With HSE06+D3, we obtain for SrYScTe4 (space group P2/m) a volume per atom of 32.3 A^3/atom. Calculations on FeB-type YCu (space group Pnma) with r²SCAN yield a volume per atom of 21.5 A^3/atom. With r²SCAN, we obtain for Hf2Rh3Cd (space group P-3m1) a volume per atom of 16.7 A^3/atom. With r²SCAN, we obtain for Ti2AlC MAX phase (space group P63/mmc) a volume per atom of 13.8 A^3/atom. With r2SCAN+rVV10, we obtain for InSbSi2Te6 (space group R3) a volume per atom of 31.7 A^3/atom. Calculations on Ge2SiSe6 (space group C2/c) with r2SCAN+rVV10 yield a volume per atom of 27.0 A^3/atom. Calculations on Ba24Sc23O56(AsO4) (space group Pm) with r²SCAN yield a volume per atom of 15.7 A^3/atom. Calculations on Cu2BeGeS4 (space group I-4) with r²SCAN yield a volume per atom of 17.1 A^3/atom.